| formula | symmetry | case | functional | result |
|---|---|---|---|---|
| LaYBi₂ | R-3m, #166 | (10-10) in-plane biaxial strain of -1% | GGA-PBEsol | lowest zone-center optical phonon frequency (negative if imaginary) 86.33 cm-1 |
| Cd₅SSe₃Te | R3m, #160 | pressure: 2 GPa | r²SCAN | lowest zone-center optical phonon frequency (negative if imaginary) 19.50 cm-1 |
| B₄P₃N | Imm2, #44 | (010) in-plane biaxial strain of +1% | r²SCAN+rVV10 | lowest zone-center optical phonon frequency (negative if imaginary) 63.32 cm-1 |
| ordered Ta₀.₅Nb₁.₅Ni | Amm2, #38 | (100) in-plane biaxial strain of -1.6% | GGA-PBEsol | lowest zone-center optical phonon frequency (negative if imaginary) 117.9 cm-1 |
| WO₂F₂ | Cmcm, #63 | - | rVV10 | lowest zone-center optical phonon frequency (negative if imaginary) 51.80 cm-1 |
| MgCdZn₂Se₂S₂ | C2, #5 | - | r²SCAN | lowest zone-center optical phonon frequency (negative if imaginary) 66.97 cm-1 |
| ordered MgAs₀.₅P₃.₅ | P1, #1 | (001) in-plane biaxial strain of -2% | r²SCAN | lowest zone-center optical phonon frequency (negative if imaginary) 124.5 cm-1 |
| hR24-WB₃ | - | - | PET-MAD-S 1.6 (machine-learned potential) | lowest zone-center optical phonon frequency (negative if imaginary) 178.9 cm-1 |
| SrCu2O2 | I41/amd | +1.5% biaxial strain in the (001) plane | GGA-PBEsol | lowest zone-center optical phonon frequency (negative if imaginary) 55.92 cm-1; directionally averaged lattice thermal conductivity κL at 300 K 1.706 W/(m·K); κL perpendicular to c at 300 K 1.538 W/(m·K); lattice thermal conductivity in the c direction at 300 K 2.043 W/(m·K); average κL at 300 K (isotopically pure) 1.711 W/(m·K) |
| Tl₂Ga₂S₃Te | P3m1, #156 | pressure: 2 GPa | LDA | lowest zone-center optical phonon frequency (negative if imaginary) 21.27 cm-1 |
| Ba₂CaH₆ | Fm-3m, #225 | - | GGA-PBEsol | lowest zone-center optical phonon frequency (negative if imaginary) -200.8 cm-1; average ε∞ 5.054; n∞ (orientational average) 2.248; extraordinary minus ordinary refractive index 0.000 |
| LiAuAl₂S₄ | I-4, #82 | - | GGA-PBEsol | lowest zone-center optical phonon frequency (negative if imaginary) 30.18 cm-1; average ε∞ 5.995; n∞ (orientational average) 2.449; extraordinary minus ordinary refractive index -0.079 |
| Ag2CO3 | P21/m | -1.5% biaxial strain in the (010) plane | r²SCAN | lowest zone-center optical phonon frequency (negative if imaginary) 19.22 cm-1 |
| InPO₂ | R-3m, #166 | - | r²SCAN | lowest zone-center optical phonon frequency (negative if imaginary) -333.4 cm-1 |
| TaNi₆Sn | P4/mmm, #123 | (110) in-plane biaxial strain of +1% | r²SCAN | lowest zone-center optical phonon frequency (negative if imaginary) 111.8 cm-1 |
| Sc₂InN₃ | Immm, #71 | pressure: 10 GPa | BEEF-vdW | lowest zone-center optical phonon frequency (negative if imaginary) 144.6 cm-1 |
| hexagonal HgO | - | uniaxially strained by +2.4% along [0001], zero transverse strain | HSE06+D3 | lowest zone-center optical phonon frequency (negative if imaginary) 31.69 cm-1 |
| ScZrN₂ | P4/mmm, #123 | - | r²SCAN | lowest zone-center optical phonon frequency (negative if imaginary) 245.7 cm-1 |
| Mn₂GaSi | P4/mmm, #123 | - | PET-OMat-S (machine-learned potential) | lowest zone-center optical phonon frequency (negative if imaginary) 120.1 cm-1 |
| Ti2Cu | I4/mmm | - | r²SCAN | lowest zone-center optical phonon frequency (negative if imaginary) 165.4 cm-1; 300 K lattice-scattering resistivity in the basal plane 25.04 μΩ·cm; c-axis resistivity due to electron-phonon scattering at 300 K 28.08 μΩ·cm; electron-phonon interaction constant lambda 0.295; electron mean free path at 300 K 7.405 nm |
| inverse perovskite Sc₃InN | - | -2% [111] uniaxial strain | r²SCAN | lowest zone-center optical phonon frequency (negative if imaginary) 153.0 cm-1 |
| ZrCuSn | P6₃mc, #186 | - | HISS | lowest zone-center optical phonon frequency (negative if imaginary) 79.36 cm-1 |
| RbMg₃ZnPAs₂ | Pmm2, #25 | - | GGA-PBEsol | lowest zone-center optical phonon frequency (negative if imaginary) 21.82 cm-1 |
| In3AlSb2As2 | C2 | at 1.5 GPa | SevenNet-l3i5 (machine-learned potential) | lowest zone-center optical phonon frequency (negative if imaginary) 44.69 cm-1 |
| Mg₃HgS₃Te | Pmm2, #25 | - | SevenNet-0 (machine-learned potential) | lowest zone-center optical phonon frequency (negative if imaginary) 26.77 cm-1 |
| ScNaTe₂ | P-42₁m, #113 | at the lattice parameters of ScAgTe₂ | HSE | lowest zone-center optical phonon frequency (negative if imaginary) -69.44 cm-1 |
| Ga₂BiAsO₈ | Cmmm, #65 | - | r²SCAN | lowest zone-center optical phonon frequency (negative if imaginary) 106.4 cm-1 |
| KCuSe | Cmcm, #63 | - | GGA-PBEsol | lowest zone-center optical phonon frequency (negative if imaginary) 32.72 cm-1; average ε∞ 3.985; n∞ (orientational average) 1.996 |
| Cu2ZnSiSSe3 | Cm | - | GGA-PBEsol | lowest zone-center optical phonon frequency (negative if imaginary) 64.39 cm-1 |
| B-Nb₂O₅ | C2/c, #15 | - | MACE-MPA-0 (machine-learned potential) | lowest zone-center optical phonon frequency (negative if imaginary) 73.50 cm-1 |
| SbS₂ | C2/m, #12 | under biaxial strain of +1% in the (001) plane, other dimensions fixed | HSE06+D3(BJ) | lowest zone-center optical phonon frequency (negative if imaginary) 15.22 cm-1 |
| ZnInAlS₄ | I-4, #82 | (100) in-plane biaxial strain of +1.5% | r²SCAN | lowest zone-center optical phonon frequency (negative if imaginary) 90.48 cm-1; average ε∞ 5.070; n∞ (orientational average) 2.252 |